First-principles data

When Dy3P2Se (P-3m1, #164) is calculated with r2SCAN, the volume per atom is 23 Å³ per atom.
When Mg2FeTa2O8 (C2/c, #15) is calculated with Boltzmann equation in r²SCAN+U, the κC/(κP + κC) at T = 300 K (r2SCAN+U phonon BTE) is 11.00 % and the average phonon linewidth-to-frequency ratio at 300 K from the Boltzmann transport equation with r2SCAN+U is 1.70 %.
When KCdAuSe2 (Cmme, #67) is calculated with r²SCAN+rVV10, the volume per atom is 27 Å³ per atom.
When Ti3InO (Cmcm, #63) is calculated with isotropic Eliashberg theory in r²SCAN, the Tc (iso. Eliashberg, r2SCAN, incl. any SOC correction) is 0.0 K.
We ran r2SCAN on the Sc3Mg2Pd3 (0001) surface (P63/mcm, #193) and found that its γ_surf is 1.2 J/m^2.
When Ca2NiSi (Pnma, #62) is calculated with r2SCAN, the magnetic moment per atom is 0.0 Bohr magnetons per atom.
We ran r2SCAN on the (312) surface of Ta2B (I4/mcm) and found that its γ_surf is 3.4 J/m^2.
We ran r2SCAN on Mo12NiSi3 (Pmmm) and found that its density is 9.26 g/cm3, its energy relative to the most stable decomposition products is 18 meV/atom, its cohesive energy Ec is 5.63 eV/atom and its density of states at the Fermi level is 0.45 per eV per atom.
We ran r2SCAN on the CaTa2Al4 (100) surface (I4/mmm, #139) and found that its γ_surf is 1.8 J/m^2.
When V4BC2 (Cmcm, #63) is calculated with r2SCAN, the bulk modulus K is 274 GPa.
We ran phonons alone in PBEsol, with the spins held in order, at 300 K on Co4Zn (I4/m, #87) and found that its phonon-limited electron mean free path at 300 K is 30.2 nm and its phonon contribution to the electrical resistivity at 300 K is 4.70 uOhm cm.
When LiSnBr3 (R3c, #161) is calculated with G₀W₀@r²SCAN (with r²SCAN's spin-orbit coupling added), the minimum vertical band gap from one-shot GW with spin-orbit coupling is 4.79 eV and the computed ΔEg (direct minus fundamental, SOC-corrected G0W0) is 0.02 eV.
We ran r2SCAN on Sc4Bi3Se (R-3m, #166) and found that its magnetic moment per atom is 0.0 Bohr magnetons per atom.
When HfTaPd6 (P63/mmc) is calculated with r2SCAN, the volume per atom is 15 Å³ per atom.
When berlinite AlPO4 (P3121) (window: 150 550) is calculated with HSE06 (remark: with a line 85% as strong at 193 cm⁻¹), the HSE06 frequency of the most intense Raman mode in the 150–550 cm⁻¹ range is 453 cm-1.
We ran HSE06, on the structure from r²SCAN, of the electrons alone, at long wavelengths on scandium oxide (Sc2O3) (R-3c, #167) and found that its HSE06 birefringence is 0.061 and its HSE06 refractive index is 2.011. Measurements on Sc2O3 (cubic, Ia-3) find a refractive index of 1.964.